First-principles data

Formula & Space group & Method & Elastic modulus C$_{44}$ [GPa] & ν$_{VRH}$ & Aggregate compressional wave velocity V$_{P}$ [km/s] & Speed of sound (shear waves, polycrystal) [km/s] & Elastic-constant Debye temperature T$_{D}$ [K] \\
\hline
Ag3SO4F & P-43m & HISS & 11.35 & 0.434 & 3.639 & 1.245 & 174.5 \\